Simulation summary

| formula | symmetry | system | theory | remark | result |
|---|---|---|---|---|---|
| NiCp2 adsorbed on Ni/Si-terminated NiSi(111) | - | - | rev-vdW-DF2 | this method missed its lab check on binding energies | harmonic free energy of adsorption at 10 Pa (200 °C) -0.43 eV; harmonic free energy of adsorption at 10 Pa (300 °C) -0.13 eV; harmonic free energy of adsorption at 10 Pa (400 °C) 0.17 eV |
| gas-phase dissociative electron attachment e⁻ + Si(CH2Ph)(OMe)3 → Si(OMe)3⁻ + CH2Ph | - | - | B2GP-PLYP-D3(BJ)//ωB97X-D3(BJ) | not checked against measurements; spin-contaminated | thermochemical threshold energy at 0 K 2.44 eV |
| gas-phase reaction B(nBu)Cl2 → BHCl2 + C4H8 | - | C4H8: 1-butene | ωB97M(2)//PBE0-D3(BJ) | the same calculation in ωB97M-V missed its lab check | activation enthalpy at 298 K (one step) 156.8 kJ/mol |
| an extra Na atom in hydrogenated amorphous silicon carbonitride (SiCN:H) with 39% H | - | Fermi level at mid-gap | PBEsol on r²SCAN geometries | not checked against measurements; the glass is a bond-switching model | most stable charge state 1 e |
| gaseous RuO2(OH) | - | name: hydroxodioxoruthenium | ωB97M-V//ωB97X-D3(BJ) | - | ground-state spin multiplicity 2 |
| gas-phase reaction ZnCl(OiPr) → ZnHCl + Me2CO | - | - | transition-state theory on CCSD(T)//PBE0-D3(BJ) | not checked against measurements | log10 of the high-pressure rate constant in s⁻¹ (200 °C) -1.7; log10 of the high-pressure rate constant in s⁻¹ (300 °C) 1.0; log10 of the high-pressure rate constant in s⁻¹ (400 °C) 2.8 |
| amorphous multicomponent oxide with In, Ga and Zn cations in a mole ratio of 3:2:1 | - | O atom (bonded to 2 In, 1 Ga and 1 Zn; 3.71 Å from the defect) at interstitial H (charge -1; as a hydroxyl; nearest metals Zn at 2.5 Å, Ga at 2.5 Å, In at 2.7 Å, In at 2.8 Å and Ga at 3.0 Å) | LAK on r²SCAN geometries | such values missed their lab check; a learned potential made the glass; metals trap two of the electrons, and in HSE06 such forms are almost never as stable as charge +1 | quadrupole coupling C_Q of ¹⁷O -2.61 MHz |
| TiN | No. 225 | vacancy-mediated Si diffusion, on Ti's site, paired with a vacancy of Ti, rich limits set by the pure elements or spontaneous vacancies, ignoring other compounds | PBEsol on r²SCAN geometries | the same calculation in r2SCAN missed its lab check; diffusion in real samples may be far faster | activation energy of diffusion with equilibrium vacancies (Ti-rich) 6.04 eV; activation energy of diffusion with equilibrium vacancies (N-rich) 3.50 eV |
| otherwise H-covered Si(001)-2×1 | - | band of the rock of SiH3 bonded to Ge (2 modes per cell) at the reacting site after the step Si2H6(g) → SiH3* + SiH3* (at neighbouring atoms of two dimers in one row (bare Si and bare Ge)), 2.4 nm² cell | GGA-PBEsol | not checked against measurements; the product may have lower forms | infrared intensity (per cell, field normal to the surface) 0.3 km/mol |
| bare W(110) | - | reaction Hf(OtBu)4 → C16H35HfO4* + H* (by C-H scission; Hf(OtBu)4 = tetrakis(tert-butoxo)hafnium) at a full inhibitor layer of butanethiol (bound by BuSH → C4H9* + S* + ½ H2; 2.7 per nm²), 1.48 nm² cell, gas at 10 Pa | transition-state theory on rev-vdW-DF2//r²SCAN+rVV10 | not checked against measurements; an unconfirmed saddle; the inhibitors move aside, over an unknown barrier; with estimated vibrations | Arrhenius activation energy of the reaction from the adsorbed state (250 °C) 1.46 eV; log10 of the rate constant of the reaction from the adsorbed state in s⁻¹ (250 °C) -4.3; log10 of the reverse rate constant in s⁻¹ (250 °C) 6.0; log10 of the reaction probability per collision (250 °C) -18.5 |
| oxygen vacancy in amorphous In–Ga–Zn–O (In:Ga:Zn = 1:3:6) | - | 154-atom sample no. 1, Fermi level at the conduction band minimum, against ½O2 | HSE06 (relaxed in HSE06) | a learned potential made the glass; not checked against measurements | lowest formation energy plus long-range migration barrier (charge +2) 4.65 eV |
| α-cristobalite SiO2(101) slab with 4.9 single Si–OH groups per square nanometer of surface | - | reaction O-SiH2I* + H → O-SiH2* + HI (ligand's removal by a hydrogen atom; following O-H* + SiH2I2 → O-SiH2I* + HI; the grafted Si is bonded to one O of the surface), 1.63 nm² cell | rev-vdW-DF2//r²SCAN+rVV10 | not checked against measurements; no saddle was found | activation barrier (from the adsorbed state) 0.27 eV; overall barrier (largest rise from any state to a later one, desorption included) 0.27 eV |